DFT results

Al₃Sc (space group Pm3̄m, #221), P bound to the Sc vacancy, P with 8 Al and 1 Sc neighbors, incl. vacancy formation, μ_P from PH₃ with H₂ released, μ_Sc from pure Sc; DFT-r2SCAN (remark: not checked against measurements); E_sol (no ZPE) 3.04 eV; E_sol (with ZPE) 2.85 eV
the gas-phase dissociative ionization e⁻ + TaCl5(PH3) → TaCl5 + PH3⁺ + 2 e⁻; ωB97M-V//ωB97X-D3(BJ) (remark: not checked against measurements); thermodynamic energy threshold E_thr at 0 K 10.45 eV
β-Si₃N₄ (0001) facet functionalized with NH₂ at 6.0/nm² and NH at 6.0/nm², C atom (in C10H14IrO4; bonded to 3 H and C; one of 4 alike) of the adsorbed product of the step N-H* + Ir(acac)3 → N-Ir(acac)2* + Hacac, coverage 0.67 × 10¹⁴ cm⁻²; r²SCAN on r²SCAN+rVV10 geometries (remark: the product may have lower forms); ground-state Bader charge of C 0.04 e; q_Bader(C) with the core hole (hole charge included) -1.10 e; screening electrons gained by the adsorbate with the core hole (Bader count, which overstates charge transfer) 0.18; initial-state C 1s CLS range over like atoms (max − min) 0.30 eV
gallium zinc oxide (amorphous, 5 Ga per 1 Zn), O atom (neighbours Ga at 1.96 Å (which has 4 O), Ga at 1.96 Å (5 O), Ga at 2.01 Å (5 O), Ga at 2.12 Å (4 O); 2.38 Å from the defect) at an O vacancy (charge +1; the missing O was bonded to 2 Ga and 1 Zn; nearest metals Ga at 1.6 Å, Ga at 1.7 Å, Zn at 2.2 Å, Ga at 2.9 Å and Ga at 3.2 Å); HSE06 on r²SCAN geometries (remark: not checked against measurements; a learned potential made the glass; this form is never the stable one in HSE06); isotropic component of the ¹⁷O hyperfine tensor -158 MHz; principal value of A(¹⁷O) with the smallest magnitude -135 MHz; intermediate-magnitude principal value of the ¹⁷O hyperfine tensor -136 MHz; principal value of A(¹⁷O) with the largest magnitude -202 MHz
Sn–N bond scission by H₃PO₄(aq) in the Sn(OH)₃-NHSn(OH)₃ cluster model of an oxidized Sn nitride surface, microsolvated by 3 extra waters, 1 mol/L etchant, metal binds the entering ligand first; r²SCAN-D4/SMD//B3LYP-D4 (remark: this method missed its lab check; the change with temperature is unreliable; rough, as its top isn't a saddle; the metal has fewer neighbors than in many solids, so may react far more easily than its film; the metal may hold too few waters; ωB97M-V's barriers on metals are below measured ones; forms with a further bridge, which can be much lower, were left out); per-bond log10 TST rate (rate in s⁻¹) for 1 M etchant at T = 80 °C 3.5; per-bond log10 TST rate (rate in s⁻¹) for 1 M etchant at T = 160 °C 5.4
amorphous In-Ga-Zn-O (In:Ga:Zn = 1:2:1), Zn atom (bonded to 4 O; 3.43 Å from the defect) at interstitial H (charge +1; as a hydroxyl; nearest metals Ga at 2.5 Å, Ga at 2.5 Å, In at 2.6 Å, Ga at 2.9 Å and Ga at 3.3 Å); LAK on r²SCAN geometries (remark: such values missed their lab check; a learned potential made the glass); nuclear quadrupole coupling constant C_Q of ⁶⁷Zn 20.2 MHz
the gas-phase dissociation B(O)Me → BMe + O; ωB97M-V//ωB97X-D3(BJ) (remark: not checked against measurements); BDE(0 K) 9.23 eV
bare Mo(110), surface Mo atom (bonded to 10 Mo, and to C and 2 O of the adsorbate; 0.1 Å above the adsorbate-free surface's top heavy atom) beside intact adsorbed CO2, coverage 0.89 per nm²; PBEsol ΔSCF on r²SCAN+rVV10 geometries (remark: at best metastable, as a reacted form is lower); Mo 3d5/2 core-level binding energy relative to EF (calibrated against one experimental peak) 227.93 eV; XPS chemical shift of Mo 3d5/2 from the substrate component 0.03 eV
an isolated pair of neutral Xe and Os atoms, lowest electronic state found, relative to the separate atoms; scalar-relativistic ωB97M-V (remark: not checked against measurements; lacks spin-orbit coupling, which matters here); interatomic potential energy U(r) at r = 3.25 Å 0.114 eV
P42/nmc-phase Hf₀.₅Zr₀.₅O₂ whose cation sites are 6.25% Ga and whose O sites are 1.56% vacant, the vacancies compensating the dopant, in-plane lattice fixed to the polar phase's (111) plane at +2% biaxial strain, most stable orientation of this phase, one Hf₁₅Zr₁₅Ga₂O₆₃ special quasirandom structure; r²SCAN+rVV10 (remark: the tetragonal cell is distorted, and is tetragonal only on average); effective coordination number of Ga 4.1; mean bond distance of Ga to its bonded neighbours 1.898 Å; effective coordination number of Hf 6.0; mean bond distance of Hf to its bonded neighbours 2.106 Å; effective coordination number of Zr 6.6; mean bond distance of Zr to its bonded neighbours 2.156 Å
gas-phase ion-pair formation e⁻ + Hdmamp → dmamp⁺ (rearranged) + H⁻ + e⁻, parent molecule: 1-dimethylamino-2-methyl-2-propanol, dmamp: 1-dimethylamino-2-methyl-2-propoxyl radical; r²SCAN-D4//ωB97X-D3(BJ) (remark: not checked against measurements); thermodynamic energy threshold E_thr at 0 K 8.40 eV
Ge(100)-(2×1), with one OH and one H on each dimer, and every OH on the same side of the row, band of the Ge-H stretch of GeH bonded to three Ge (one mode per cell) at the reacting site after the step O-H* + Hf(NMe2)4 → O-Hf(NMe2)3* + HNMe2, 1.3 nm² cell; DFT-PBEsol (remark: the product may have lower forms); harmonic vibrational wavenumber ν̃ 2008 cm-1
one added water molecule (whole or as two hydroxyls) in amorphous InGaZnO4 (cooled at 270 K/ps), at a site beside a void where it rests at charge 0 as two hydroxyls, with O bonded to Ga at 1.97 Å, In at 2.31 Å, In at 2.33 Å, and O bonded to Ga at 1.94 Å, In at 2.22 Å, Fermi level at the conduction band minimum, against water vapour; HISS (remark: a learned potential made the glass; not checked against measurements, and a related check on crystals missed; without dispersion; one site in one model); charged-state formation energy (q = 0) -1.15 eV
the aqueous conversion of [Ga(H2PO4)(OH)(H2O)4]⁺ (octahedral, singlet, ligand bound by 1 phosphoryl O, protonated at phosphoryl O ×2) to [Ga(HPO4)(H2O)4]⁺ (octahedral, singlet, ligand bound by 2 phosphoryl O, protonated at phosphoryl O), balanced by liquid water; ligand, in any protonation state: phosphate; LC-ωPBE-D3(BJ)/SMD//B3LYP-D4 with no outer waters (remark: not checked against measurements); ΔG° at 25 °C 16.7 kJ mol⁻¹
I adatom on Si-terminated tetragonal MoSi₂(112); rev-vdW-DF2 (remark: this method missed its lab check); Ead (negative = bound) -2.72 eV; E_f (vs. HI(g), H₂(g)) -1.59 eV
VSi₂ (space group P6₂22, #180), Hᵢ migration; DFT-r2SCAN (remark: not checked against measurements); [001] migration barrier ΔE_mig without zero-point vibrational energy (ZPVE) 0.42 eV; migration energy Em along [001] including zero-point energy 0.38 eV
NbS (space group P6̄m2, #187), crystal structure from r2SCAN; PBEsol + Boltzmann transport with a constant mean free path (remark: the same calculation in r2SCAN missed its lab check); ordinary Hall coefficient for B ∥ a and ωcτ ≪ 1 at 295 K (RH < 0 for electrons) -0.884 ×10⁻¹⁰ m³/C; RH (ordinary, B → 0, B ∥ c, T = 295 K, negative if electron-like) -1.26 ×10⁻¹⁰ m³/C; direction-averaged ordinary low-field Hall coefficient RH at 295 K (negative for electrons) -1.01 ×10⁻¹⁰ m³/C
dissociation of adsorbed SiCl₃OC(CH₃)(CHC(CH₃)(O)) into adsorbed SiCl₂OC(CH₃)(CHC(CH₃)(O)) and an adsorbed Cl atom on the Co/Si-terminated (100) surface of CoSi; harmonic transition-state theory on r²SCAN+rVV10//rev-vdW-DF2 (remark: the same calculation in rev-vdW-DF2 missed its lab check on barriers; a lower, chelated state may have been missed; the slab's lower magnetic state isn't used); log10 k_fwd (s⁻¹) at 200 °C 4.8; log10 k_fwd (s⁻¹) at 300 °C 6.2; log10 k_fwd (s⁻¹) at 400 °C 7.2
Ga₂O₃ in the amorphous state, Ga atom (with a share of the trapped electrons; neighbours O at 1.90, 1.93, 2.08 and 2.19 Å; nearest metal Ga at 2.42 Å; 1.79 Å from the defect) at an O vacancy (charge 0; the missing O was bonded to 3 Ga; nearest metals Ga at 1.3 Å, Ga at 1.8 Å, Ga at 1.9 Å, Ga at 3.2 Å and Ga at 3.4 Å); HSE06 ΔSCF on r²SCAN geometries (remark: not checked against measurements; a learned potential made the glass; includes a lasting rearrangement of the glass); Ga 2p core-level binding energy shift relative to the Ga average in the defect-free film -0.18 eV
C substituting for Si close to the interface between SiO₂ and 4H-SiC(11̄00), interface 1, 2.0 Å deep in SiC (4H polytype), site with C coordination number 4; DFT-r2SCAN (remark: one site in one model; one charge is only metastable; the same calculation in HSE06 missed its lab check); Et − Ev (-1/-2), 4H-SiC 3.14 eV
F/IrSi(011) (Si-terminated surface), axes b < a < c, the most weakly bound atom of an adsorbed layer of 10.2 F atoms/nm² (8 per cell), with the others left on the surface, most stable site; rev-vdW-DF2 (remark: metastable, as a structure with another adatom moved lies lower); vertical position of F above the clean surface's outermost atoms 2.06 Å; d_min(F–Si) 1.61 Å; distance between F and its nearest F neighbour in the adsorbed layer 2.46 Å; AIM atomic charge q_F -0.81 e
polar orthorhombic (Pca21) ZrO2 with Lu on 12.5% of the cation sites and Ta on 12.5% of the cation sites, stress-free, one quasi-random Zr24Lu4Ta4O64 cell, uniform polarization reversal with oxygen crossing the cation planes, through Pbcm; DFT-PBEsol (remark: the same calculation in r2SCAN+rVV10 missed its lab check; real films switch at far lower fields); forward intrinsic coercive field (maximum-slope estimate from the switching path) 15.5 MV/cm; intrinsic coercive field from the maximum slope of the switching path, backward 16.3 MV/cm
α-quartz SiO₂, F interstitial adjacent to an As-for-Si substitution (Fᵢ–As_Si), charge -1, spin 1/2, about C1 symmetry, nucleus: O with 1 Si at 1.60 Å and 1 As at 1.84 Å, 1.84 Å from the atom with the most spin; DD-PBE0 on HSE06 geometries (remark: this charge is never the stable one); ¹⁷O isotropic hyperfine coupling constant -115 MHz; anisotropic ¹⁷O hyperfine coupling constant b (A∥ = a + 2b) -21.9 MHz; quadrupolar coupling constant χ of oxygen-17 -5.91 MHz; Voronoi spin population of the atom 0.131 electrons
SiO2 on Si(001) under 1.5% biaxial compression, Si dangling bond (backed by three Si, a centre of the Pb family) near the interface, z = 0.9 Å into Si, with z = 0 at interface 1; HISS (remark: one site in one model; one charge is only metastable; the same calculation in HSE06 failed its lab check); (+1/0) charge transition level above the Si VBM -0.01 eV
single Al adatom at a close-packed step of Cu(100); transition-state theory on PBEsol with r²SCAN+rVV10's prefactor (remark: the same calculation in r2SCAN+rVV10 missed its lab check on barriers); Γ_hop per path for step descent at 25 °C 0.78 s⁻¹; Γ_hop per path for step descent at 100 °C 310 s⁻¹; Γ_hop per path for step descent at 250 °C 290000 s⁻¹; Γ_hop per path for step descent at 400 °C 1.3e+07 s⁻¹
zinc blende AlP (space group F4̄3m, #216), C interstitial (Cᵢ), μi = μi(pure element) for every species; DFT-HSE06 (remark: a lower state may be missing; not checked against measurements); formation energy with the Fermi level at midgap 4.53 eV; energetically most favorable charge state, Fermi level halfway between VBM and CBM 0.00 e; formation energy E_f of the defect with charge +2 for a Fermi level at the top of the valence band 3.46 eV; formation energy E_f of the defect with charge +1 for a Fermi level at the top of the valence band 3.67 eV; formation energy E_f of the defect with charge 0 for a Fermi level at the top of the valence band 4.53 eV; formation energy E_f of the defect with charge -1 for a Fermi level at the top of the valence band 6.29 eV
elementary step Ir(CH₂CHCH₂)₃* + O* → Ir(CH₂CHCH₂)₂(CH₂CHCH)* + OH* on Ir(111); harmonic transition-state theory on r²SCAN+rVV10//rev-vdW-DF2 (remark: the same calculation in rev-vdW-DF2 missed its lab check on barriers); 200 °C forward rate constant per site at unit coverages, log10(k/s⁻¹) 4.9; 300 °C forward rate constant per site at unit coverages, log10(k/s⁻¹) 6.4; 400 °C forward rate constant per site at unit coverages, log10(k/s⁻¹) 7.4; log10 of the backward rate constant in site⁻¹ s⁻¹ at 300 °C and unit coverages -16.7
the gas-phase dissociation AlCl2Br → AlClBr + Cl; PBE0-D3(BJ)//ωB97X-D3(BJ) (remark: not checked against measurements); BDE(0 K) 4.78 eV
bare tungsten(110), reaction HfCp2Me2 → Hf(C5H5)2Me* + Me* (HfCp2Me2 = bis(cyclopentadienyl)dimethylhafnium) at a full inhibitor layer of ethanol (bound by EtOH → C2H5O* + ½ H2; 6.7 per nm²), surface cell area 1.48 nm², p = 10 Pa; transition-state theory on rev-vdW-DF2//r²SCAN+rVV10 (remark: not checked against measurements; its electronic state is in doubt; the inhibitors move aside, over an unknown barrier; with estimated vibrations); log10 of the forward rate constant from the adsorbed state (s⁻¹) at 250 °C -23.5
rhombohedral LaAlO3 (space group R-3c), N on O's site, charge +3; DFT-r2SCAN (remark: such values missed their lab check); O 1s binding energy shift relative to defect-free bulk in the initial-state approximation (single atom 3.0 Å from the defect centre) 0.61 eV; initial-state O 1s core-level binding-energy shift relative to the perfect crystal (single atom 3.2 Å from the defect center, lower value of the 2 inequivalent sites at that distance) 0.26 eV; initial-state O 1s core-level binding energy shift relative to the pristine crystal for an atom 3.2 Å from the defect center (higher value of 2 inequivalent site types at that distance) 0.57 eV; O 1s binding energy shift relative to defect-free bulk in the initial-state approximation (single atom 3.4 Å from the defect centre) 0.76 eV; O 1s binding energy shift relative to defect-free bulk in the initial-state approximation (single atom 4.4 Å from the defect centre) 0.57 eV
Al3Ir (space group P63/mmc), Al-Ir divacancy; PBEsol + transition-state theory with r²SCAN vibrations (remark: the same calculation in r2SCAN missed its lab check on diffusion in compounds; a lower path may exist; the crystal distorts easily, so it may depend on the cell); log10 D_defect (cm²/s) at 300 °C, in-plane (⊥ c) -27.2
MnP-type NiSi (space group Pnma, #62), diffusion of Ni-site Sn via Ni vacancies, path: the lowest for long-range travel along one line; RPBE (remark: a rival form or path lies close; not checked against measurements); migration volume ΔVm = ∂Em/∂P 4.6 Å3; rate of change of the diffusion barrier with equibiaxial tensile strain in the (001) plane -129 meV/%; strain sensitivity of the diffusion (migration) barrier, ∂Em/∂ε, uniaxial stress along [100], tension positive -75 meV/%